Simulation summary

LDA predicts that an isolated sheet of Cr$_{2}$Te$_{2}$P (remark: not the ground state) has a net magnetization of 0.87 μB per atom. r²SCAN predicts that CoFe in Cmm2 has a net magnetization of 2.28 μB per atom. In the lab, CoFe (CsCl type (B2), Pm-3m) shows a saturation moment per atom of 2.35 μB (atomically ordered). r²SCAN gives Mn$_{2}$Al$_{4}$O$_{9}$ in Pbam a net magnetization of 0.53 μB per atom. PBEsol predicts that an isolated sheet of HfVSe$_{4}$ (using the HfVS$_{4}$ cell parameters) has a net magnetization of 0.14 μB per atom. r²SCAN gives Ba$_{4}$Co$_{2}$O$_{7}$ in Cmce a net magnetization of 0.00 μB per atom. PBEsol predicts that RuCoNi in P3m1 ((0001) plane strained biaxially by +2%) (remark: doubtful) has a net magnetization of 0.57 μB per atom. PBE predicts that α-MnS in Fm-3m (at 3 GPa) (remark: not the ground state) has a net magnetization of 2.16 μB per atom. r²SCAN predicts that LaNd$_{3}$Zr$_{4}$O$_{14}$ in R$\bar{3}$m has a net magnetization of 0.41 μB per atom. vdW-DF-C09 predicts that CdMnSSe in P3m1 (spins alternating (0001) planes) has a net magnetization of 0.00 μB per atom. r²SCAN gives PtCoSi in Pm a net magnetization of 0.32 μB per atom. PBE predicts that MnFe2Co2 in Fmmm (+2.25% biaxial strain in the (001) plane, other dimensions held) has a net magnetization of 2.17 μB per atom. r2SCAN+rVV10 predicts that FeBr$_{3}$ in R$\bar{3}$ ((0001) plane strained biaxially by +2.4%) has a net magnetization of 0.00 μB per atom. PBEsol gives Fe$_{2}$Co$_{3}$Pt$_{3}$ in Pmmm a net magnetization of 1.52 μB per atom. LDA predicts that K2Mn2O3 in P21/c (-1.5% biaxial strain in the (100) plane) has a net magnetization of 1.43 μB per atom. LDA predicts that CoAuRuAl in Pmmm (at 9 gigapascals) has a net magnetization of 0.47 μB per atom. PBE+D3(BJ) predicts that VSnSe$_{4}$ in P3m1 ((0001) plane strained biaxially by -3%) has a net magnetization of 0.18 μB per atom.